{"compound": "Hf0.5Zr0.5O2 (Pca2₁) doped with Ti at 6.25% of the cation sublattice", "system": "film orientation (111), biaxial strain +2%, alloy model: one Hf15Zr15Ti2O64 SQS, domain state: single, tensor axes: 1 = long axis, 3 = P direction from the fluorite reference", "method": "PBEsol", "remark": "not checked against measurements", "out-of-plane d33,f of a substrate-clamped film [pm/V]": -1.01}
{"compound": "NH3 adsorbate on a clean TiO2(101) substrate (anatase phase)", "system": "molecularly adsorbed at 0.86 per nm²", "method": "r2SCAN+rVV10", "E_def,surf [eV]": 0.21, "E_def(adsorbate) [eV]": 0.00, "ΔE_int of the deformed adsorbate and slab [eV]": -1.51, "ΔEc,nl on adsorption (nonlocal dispersion term) [eV]": -0.14, "change in zero-point energy upon adsorption [eV]": 0.12, "maximum adsorbate vibrational wavenumber (harmonic approximation) [cm-1]": 3584}
{"compound": "hydroxylated rutile SnO2(110), with 4.7 terminal OH and 4.7 bridging OH per nm², after replacing 7.0 OH per nm² by Cl", "system": "1.29 nm² surface cell", "method": "r2SCAN+rVV10", "remark": "from a provisional projection; sensitive to the slab's thickness", "mean ICOHP of the intact Sn–O back bonds before modification, for surface Sn bonded to 1 Cl of the added atoms [eV]": -4.64, "avg. ICOHP (Sn–O back bonds, intact), after modification, surface Sn bound to 1 added Cl [eV]": -4.63}
{"compound": "gaseous WF4(OMe2)", "system": "name: (dimethyl ether)tetrafluorotungsten", "method": "ωB97M-V//ωB97X-D3(BJ)", "remark": "not checked against measurements", "AEA to a weakly bound anionic complex of fragments [eV]": 1.66}
{"compound": "perovskite KTaO3", "system": "(001) film at -2% biaxial strain, space group P4mm", "method": "r2SCAN+rVV10", "remark": "not checked against measurements", "O-projected weight of the valence band edge": 1, "normalised weight w_Ta at the conduction band edge": 0.94}
{"compound": "a free-standing (001) film of 6 cation layers cut from polar orthorhombic (Pca21) Hf0.5Zr0.5O2", "system": "polar axis c, Hf and Zr in alternate planes, 1×2 cell, with 2 × (OH⁻ added on the positive face and H⁺ added on the negative face), doped with 2 Y for Hf and 1 O vacancy per 53 Å² cell, dopants in the outermost cation layer at the polarization's positive face", "method": "PBEsol on r2SCAN+rVV10 geometries", "remark": "not checked against measurements; includes a lasting rearrangement of the host", "energy to dissolve bixbyite Y2O3 in the host and precipitate monoclinic HfO2 [eV per Y]": -0.261}
{"compound": "gas-phase ion-pair formation e⁻ + H2 → H⁺ + H⁻ + e⁻", "system": "parent molecule: hydrogen", "method": "CCSD(T)//ωB97X-D3(BJ)", "remark": "not checked against measurements", "thermochemical onset at 0 K [eV]": 17.31}
{"compound": "F2 adsorbed on bare Ir(111)", "system": "coverage 0.98 per nm², reacted: split into 2 × F (on Ir), 1 F-F bond opened", "method": "r2SCAN+rVV10", "shortest F_ads–Ir_surf bond distance [Å]": 1.93}